Calculated properties

Formula	Space group	Case	Theory	Result	measured
monoclinic TlAuBr4	C2/m	Ga incorporated on the Tl sublattice (Ga_Tl), 20% Ga doping	rVV10	computed max. energy gap near E_F 0.613 eV; computed E_gap (HOMO-LUMO) 0.613 eV	-
orthorhombic PdRb2Se2	Immm	neutral Rb vacancy (V_Rb), simulation box of 35 atoms	r2SCAN+D3(BJ)-ATM	computed max. energy gap near E_F 1.153 eV; computed E_gap (HOMO-LUMO) 0.000 eV	-
orthorhombic Bi3AgO4Br2	Amm2	Sn incorporated on the Bi sublattice (Sn_Bi) (site 2 of 3), substituted fraction x = 1/9	PBE0-1/3	computed max. energy gap near E_F 2.793 eV; computed E_gap (HOMO-LUMO) 2.793 eV; total spin magnetic moment of the cell 1 μB; highest spin moment of any atom 0.416 μB	-
chalcopyrite silver aluminum telluride	-	Pt incorporated on the Ag sublattice (Pt_Ag), substituted fraction x = 1/8	r²SCAN	computed max. energy gap near E_F 0.849 eV; computed E_gap (HOMO-LUMO) 0.254 eV	undoped AgAlTe2 (chalcopyrite, I-42d): band gap 2.35 eV
wurtzite beryllium oxide	P63mc	Si incorporated on the O sublattice (Si_O), substituted fraction x = 1/24	HSE06	computed max. energy gap near E_F 3.334 eV; computed E_gap (HOMO-LUMO) 1.986 eV; total spin magnetic moment of the cell 2 μB; highest spin moment of any atom 0.543 μB	undoped BeO (P63mc): band gap 10.6 eV
Cd3Zn2Se2Te3	Cm	Hg substituting for Cd (next to 4 Se), 1 in 9	HSE06	computed max. energy gap near E_F 1.081 eV; computed E_gap (HOMO-LUMO) 1.081 eV	-
rhombohedral In2YCsBr6	R3	neutral Y-on-In antisite defect (Y_In) (site 2 of 2), simulation box of 30 atoms	DD-r2SCANH	computed max. energy gap near E_F 2.137 eV; computed E_gap (HOMO-LUMO) 1.939 eV; total spin magnetic moment of the cell 2 μB; highest spin moment of any atom 0.562 μB	-
orthorhombic AgYSSe	Cmm2	-	DD-r2SCANH	computed max. energy gap near E_F 1.972 eV; computed E_gap (HOMO-LUMO) 1.972 eV	-
tetragonal ordered In0.75Ga0.25P0.5As0.5	P-4m2	Zn incorporated on the In sublattice (Zn_In) (site 3 of 3), substituted fraction x = 1/12	HSE06	computed max. energy gap near E_F 0.847 eV; computed E_gap (HOMO-LUMO) 0.000 eV	-
silicon	-	-	AM05	computed max. energy gap near E_F 0.510 eV; computed E_gap (HOMO-LUMO) 0.510 eV	band gap 1.12 eV (adamantine, 300 K)
monoclinic SnLa2BaO6	P21/c	Pb incorporated on the Sn sublattice (Pb_Sn), substituted fraction x = 1/4	RS-DDH	computed max. energy gap near E_F 4.918 eV; computed E_gap (HOMO-LUMO) 4.918 eV	-
UB2O6	-	Zn atom occupying a B lattice site in a sheet, substitution level 1/6	HSE06	computed max. energy gap near E_F 3.171 eV; computed E_gap (HOMO-LUMO) 1.065 eV; total spin magnetic moment of the cell 1 μB; highest spin moment of any atom 0.459 μB	-